Computed values

gaseous SiH2(NiPr2), name: (diisopropylamido)dihydridosilicon; binary-encounter-Bethe (BEB) theory on Hartree-Fock orbitals with an ωB97M-V threshold (remark: not checked against measurements); Maxwellian-averaged ionization rate coefficient at an electron temperature of 2 eV: 8.9e-16 m³/s; Maxwellian-averaged ionization rate coefficient at an electron temperature of 3 eV: 5.1e-15 m³/s; Maxwellian-averaged ionization rate coefficient at an electron temperature of 5 eV: 2.9e-14 m³/s; Maxwellian-averaged ionization rate coefficient at an electron temperature of 10 eV: 1.5e-13 m³/s
gaseous HfCp2Me, name: bis(cyclopentadienyl)(methyl)hafnium; binary-encounter-Bethe (BEB) theory on Hartree-Fock orbitals with an ωB97M-V threshold (remark: not checked against measurements; Hartree-Fock's electronic state may differ from DFT's); Maxwellian-averaged ionization rate coefficient at an electron temperature of 2 eV: 2.5e-15 m³/s; Maxwellian-averaged ionization rate coefficient at an electron temperature of 3 eV: 1.2e-14 m³/s; Maxwellian-averaged ionization rate coefficient at an electron temperature of 5 eV: 5.5e-14 m³/s; Maxwellian-averaged ionization rate coefficient at an electron temperature of 10 eV: 2.3e-13 m³/s
gaseous SnH3(NHtBu), name: (tert-butylamido)trihydridotin; binary-encounter-Bethe (BEB) theory on Hartree-Fock orbitals with an ωB97M-V threshold (remark: not checked against measurements); Maxwellian-averaged ionization rate coefficient at an electron temperature of 2 eV: 4.7e-16 m³/s; Maxwellian-averaged ionization rate coefficient at an electron temperature of 3 eV: 3.6e-15 m³/s; Maxwellian-averaged ionization rate coefficient at an electron temperature of 5 eV: 2.3e-14 m³/s; Maxwellian-averaged ionization rate coefficient at an electron temperature of 10 eV: 1.2e-13 m³/s
gaseous Mo(NtBu), name: (tert-butylimido)molybdenum; binary-encounter-Bethe (BEB) theory on Hartree-Fock orbitals with an ωB97M-V threshold (remark: not checked against measurements; Hartree-Fock's electronic state may differ from DFT's; a ground state's spin is unsure); Maxwellian-averaged ionization rate coefficient at an electron temperature of 2 eV: 2.3e-15 m³/s; Maxwellian-averaged ionization rate coefficient at an electron temperature of 3 eV: 9.3e-15 m³/s; Maxwellian-averaged ionization rate coefficient at an electron temperature of 5 eV: 3.7e-14 m³/s; Maxwellian-averaged ionization rate coefficient at an electron temperature of 10 eV: 1.4e-13 m³/s
gaseous iPrCpH, name: 1-isopropylcyclopentadiene; binary-encounter-Bethe (BEB) theory on Hartree-Fock orbitals with an ωB97M-V threshold (remark: not checked against measurements); Maxwellian-averaged ionization rate coefficient at an electron temperature of 2 eV: 6.3e-16 m³/s; Maxwellian-averaged ionization rate coefficient at an electron temperature of 3 eV: 4.2e-15 m³/s; Maxwellian-averaged ionization rate coefficient at an electron temperature of 5 eV: 2.5e-14 m³/s; Maxwellian-averaged ionization rate coefficient at an electron temperature of 10 eV: 1.3e-13 m³/s
gaseous NsBu2, name: di-sec-butylaminyl radical; binary-encounter-Bethe (BEB) theory on Hartree-Fock orbitals with an ωB97M-V threshold (remark: not checked against measurements); Maxwellian-averaged ionization rate coefficient at an electron temperature of 2 eV: 3.3e-16 m³/s; Maxwellian-averaged ionization rate coefficient at an electron temperature of 3 eV: 3.1e-15 m³/s; Maxwellian-averaged ionization rate coefficient at an electron temperature of 5 eV: 2.4e-14 m³/s; Maxwellian-averaged ionization rate coefficient at an electron temperature of 10 eV: 1.4e-13 m³/s
gaseous Ir(iPr-amd)(CO)2, name: dicarbonyl(N,N'-diisopropylacetamidinato)iridium; binary-encounter-Bethe (BEB) theory on Hartree-Fock orbitals with an ωB97M-V threshold (remark: not checked against measurements; Hartree-Fock's electronic state may differ from DFT's); Maxwellian-averaged ionization rate coefficient at an electron temperature of 2 eV: 9.8e-16 m³/s; Maxwellian-averaged ionization rate coefficient at an electron temperature of 3 eV: 6.6e-15 m³/s; Maxwellian-averaged ionization rate coefficient at an electron temperature of 5 eV: 4.1e-14 m³/s; Maxwellian-averaged ionization rate coefficient at an electron temperature of 10 eV: 2.2e-13 m³/s
gaseous BOBr, name: bromooxoboron; binary-encounter-Bethe (BEB) theory on Hartree-Fock orbitals with an ωB97M-V threshold (remark: not checked against measurements); Maxwellian-averaged ionization rate coefficient at an electron temperature of 2 eV: 7.3e-17 m³/s; Maxwellian-averaged ionization rate coefficient at an electron temperature of 3 eV: 8.1e-16 m³/s; Maxwellian-averaged ionization rate coefficient at an electron temperature of 5 eV: 6.5e-15 m³/s; Maxwellian-averaged ionization rate coefficient at an electron temperature of 10 eV: 3.9e-14 m³/s
gaseous ZnCl, name: zinc monochloride; binary-encounter-Bethe (BEB) theory on Hartree-Fock orbitals with an ωB97M-V threshold (remark: not checked against measurements); Maxwellian-averaged ionization rate coefficient at an electron temperature of 2 eV: 2.6e-16 m³/s; Maxwellian-averaged ionization rate coefficient at an electron temperature of 3 eV: 1.9e-15 m³/s; Maxwellian-averaged ionization rate coefficient at an electron temperature of 5 eV: 1.1e-14 m³/s; Maxwellian-averaged ionization rate coefficient at an electron temperature of 10 eV: 5.1e-14 m³/s
gaseous SiH(SH), name: hydrido(sulfanyl)silicon; binary-encounter-Bethe (BEB) theory on Hartree-Fock orbitals with an ωB97M-V threshold (remark: not checked against measurements); Maxwellian-averaged ionization rate coefficient at an electron temperature of 2 eV: 4.2e-16 m³/s; Maxwellian-averaged ionization rate coefficient at an electron temperature of 3 eV: 2.9e-15 m³/s; Maxwellian-averaged ionization rate coefficient at an electron temperature of 5 eV: 1.6e-14 m³/s; Maxwellian-averaged ionization rate coefficient at an electron temperature of 10 eV: 7.1e-14 m³/s
gaseous VMe4, name: tetramethylvanadium; binary-encounter-Bethe (BEB) theory on Hartree-Fock orbitals with an ωB97M-V threshold (remark: not checked against measurements; Hartree-Fock's electronic state may differ from DFT's); Maxwellian-averaged ionization rate coefficient at an electron temperature of 2 eV: 4.7e-16 m³/s; Maxwellian-averaged ionization rate coefficient at an electron temperature of 3 eV: 3.3e-15 m³/s; Maxwellian-averaged ionization rate coefficient at an electron temperature of 5 eV: 2.1e-14 m³/s; Maxwellian-averaged ionization rate coefficient at an electron temperature of 10 eV: 1.1e-13 m³/s
gaseous ZnCl(iPr-amd), name: chloro(N,N'-diisopropylacetamidinato)zinc; binary-encounter-Bethe (BEB) theory on Hartree-Fock orbitals with an ωB97M-V threshold (remark: not checked against measurements); Maxwellian-averaged ionization rate coefficient at an electron temperature of 2 eV: 6.9e-16 m³/s; Maxwellian-averaged ionization rate coefficient at an electron temperature of 3 eV: 5.1e-15 m³/s; Maxwellian-averaged ionization rate coefficient at an electron temperature of 5 eV: 3.4e-14 m³/s; Maxwellian-averaged ionization rate coefficient at an electron temperature of 10 eV: 1.9e-13 m³/s